Simulation summary

## Heusler Zn2MgY
r²SCAN results
unscreened Drude plasma frequency ħω_p: 5.64 eV
lowest plasmon frequency: 12.90 eV
plasmonic FOM (−Re ε/Im ε) at 633 nm: 0.02
fraction of incident sunlight absorbed by an opaque specimen: 42 %
luminous transmittance of a 10 nm thick film: 31 %
average interband ε₂ between 800 and 2500 nm: 19

## CoMg2Ge (P63/mmc)
r²SCAN results
unscreened Drude plasma frequency ħω_p: 4.21 eV
smallest principal Drude plasma energy ħω_p: 0.82 eV
lowest plasmon frequency: 15.69 eV
fraction of incident sunlight absorbed by an opaque specimen: 46 %
luminous transmittance of a 10 nm thick film: 31 %
energy width ΔE of the hyperbolic window: 0.22 eV

## PdCa2 (P-62m)
r²SCAN results
unscreened Drude plasma frequency ħω_p: 2.74 eV
lowest plasmon frequency: 9.16 eV
plasmonic FOM (−Re ε/Im ε) at 633 nm: 0.74
fraction of incident sunlight absorbed by an opaque specimen: 38 %
luminous transmittance of a 10 nm thick film: 45 %
energy width ΔE of the hyperbolic window: 0.00 eV

## ZnPt3Ba2Si4 (P-4m2)
r²SCAN results
unscreened Drude plasma frequency ħω_p: 4.50 eV
smallest principal Drude plasma energy ħω_p: 3.26 eV
lowest plasmon frequency: 12.51 eV
plasmonic FOM (−Re ε/Im ε) at 633 nm: 0.33
fraction of incident sunlight absorbed by an opaque specimen: 41 %
luminous transmittance of a 10 nm thick film: 34 %

## Au6Cu5Ti (Immm)
r²SCAN results
unscreened Drude plasma frequency ħω_p: 4.28 eV
smallest principal Drude plasma energy ħω_p: 2.92 eV
plasmonic FOM (−Re ε/Im ε) at 633 nm: 0.50
fraction of incident sunlight absorbed by an opaque specimen: 31 %
luminous transmittance of a 10 nm thick film: 17 %
energy width ΔE of the hyperbolic window: 0.00 eV

## Ru2MgSi (Cmcm)
r²SCAN results
unscreened Drude plasma frequency ħω_p: 4.65 eV
smallest principal Drude plasma energy ħω_p: 2.65 eV
lowest plasmon frequency: 22.14 eV
plasmonic FOM (−Re ε/Im ε) at 633 nm: 0.09
fraction of incident sunlight absorbed by an opaque specimen: 40 %
luminous transmittance of a 10 nm thick film: 23 %

## PdCa4Ge3 (Pmm2)
r²SCAN results
unscreened Drude plasma frequency ħω_p: 3.07 eV
smallest principal Drude plasma energy ħω_p: 1.68 eV
lowest plasmon frequency: 12.42 eV
fraction of incident sunlight absorbed by an opaque specimen: 55 %
luminous transmittance of a 10 nm thick film: 30 %
energy width ΔE of the hyperbolic window: 0.15 eV

## PdGaAl (F-43m)
r²SCAN results
unscreened Drude plasma frequency ħω_p: 8.71 eV
lowest plasmon frequency: 16.05 eV
plasmonic FOM (−Re ε/Im ε) at 633 nm: 4.4
fraction of incident sunlight absorbed by an opaque specimen: 19 %
luminous transmittance of a 10 nm thick film: 57 %
average interband ε₂ between 800 and 2500 nm: 14

## AgPdZr4 (Cmmm)
r²SCAN results
unscreened Drude plasma frequency ħω_p: 3.70 eV
smallest principal Drude plasma energy ħω_p: 3.48 eV
lowest plasmon frequency: 13.93 eV
plasmonic FOM (−Re ε/Im ε) at 633 nm: 0.18
fraction of incident sunlight absorbed by an opaque specimen: 39 %
luminous transmittance of a 10 nm thick film: 17 %

## Sn2Ga3RhLa3 (P-62m)
r²SCAN results
unscreened Drude plasma frequency ħω_p: 2.78 eV
smallest principal Drude plasma energy ħω_p: 2.42 eV
lowest plasmon frequency: 13.24 eV
fraction of incident sunlight absorbed by an opaque specimen: 47 %
luminous transmittance of a 10 nm thick film: 22 %
energy width ΔE of the hyperbolic window: 0.00 eV

## Al6CuNi5 (Cmmm)
r²SCAN results
unscreened Drude plasma frequency ħω_p: 6.39 eV
smallest principal Drude plasma energy ħω_p: 6.04 eV
lowest plasmon frequency: 17.86 eV
fraction of incident sunlight absorbed by an opaque specimen: 37 %
luminous transmittance of a 10 nm thick film: 34 %
energy width ΔE of the hyperbolic window: 0.00 eV

## ScMgAg (I4mm)
r²SCAN results
unscreened Drude plasma frequency ħω_p: 5.29 eV
lowest plasmon frequency: 11.04 eV
plasmonic FOM (−Re ε/Im ε) at 633 nm: 0.12
fraction of incident sunlight absorbed by an opaque specimen: 39 %
luminous transmittance of a 10 nm thick film: 36 %
energy width ΔE of the hyperbolic window: 0.00 eV

## Bi2Pd3Se2 (I213)
r²SCAN results
unscreened Drude plasma frequency ħω_p: 3.50 eV
lowest plasmon frequency: 12.60 eV
fraction of incident sunlight absorbed by an opaque specimen: 43 %
luminous transmittance of a 10 nm thick film: 26 %
average interband ε₂ between 800 and 2500 nm: 36

## Ga3Rh9Y3Si2 (P-62m)
r²SCAN results
unscreened Drude plasma frequency ħω_p: 2.42 eV
smallest principal Drude plasma energy ħω_p: 2.06 eV
lowest plasmon frequency: 13.35 eV
fraction of incident sunlight absorbed by an opaque specimen: 44 %
luminous transmittance of a 10 nm thick film: 24 %
energy width ΔE of the hyperbolic window: 0.00 eV

## Zn8Ag3Ca3 (Immm)
r²SCAN results
unscreened Drude plasma frequency ħω_p: 4.84 eV
smallest principal Drude plasma energy ħω_p: 4.41 eV
lowest plasmon frequency: 10.64 eV
plasmonic FOM (−Re ε/Im ε) at 633 nm: 1.3
fraction of incident sunlight absorbed by an opaque specimen: 24 %
luminous transmittance of a 10 nm thick film: 29 %

## In2Cu5Ni (P4/mmm)
r²SCAN results
unscreened Drude plasma frequency ħω_p: 7.68 eV
smallest principal Drude plasma energy ħω_p: 7.27 eV
lowest plasmon frequency: 12.46 eV
plasmonic FOM (−Re ε/Im ε) at 633 nm: 1.2
fraction of incident sunlight absorbed by an opaque specimen: 26 %
luminous transmittance of a 10 nm thick film: 36 %